Calculated properties

r²SCAN+rVV10 gives Zr2CO2 (space group P-3m1) a net magnetization of 0.00 μB per atom.

hybrid DFT (HSE06) predicts that BiInO3 (space group R3c) has a calculated smallest direct band-gap energy E_g,dir of 4.44 eV.

DFT (r2SCAN) gives Ca2Cu5Co4AuGe4O24 (space group P2/m) a theoretical density of 6.69 g cm⁻³, a ΔE vs. competing phases of 57 meV per atom and a cohesion energy of 4.65 eV per atom.

hybrid DFT (HSE06) predicts that TlInO2 (space group I-42d) has a calculated E_gap of 2.90 eV.

DFT (r2SCAN) gives Fe7As17 (space group C2/m) a theoretical density of 7.08 g cm⁻³, a ΔE vs. competing phases of 58 meV per atom, a cohesion energy of 3.45 eV per atom and an electronic density of states at the Fermi level N(E_F) of 0.34 per eV per atom.

DFT (r2SCAN) predicts that AgPtAuO2 (space group P2/m) has a ΔH_f of -0.36 eV per atom.

DFT (r2SCAN) predicts that AlTi2N3 (space group Immm) has a theoretical density of 4.99 g cm⁻³, a cohesion energy of 6.23 eV per atom and an electronic density of states at the Fermi level N(E_F) of 0.312 per eV per atom.

AFQMC on cohesion (against r²SCAN+rVV10) gives zinc-blende aluminum phosphide (space group F-43m) an auxiliary-field quantum Monte Carlo correction to the cohesive energy of -0.05 eV per atom.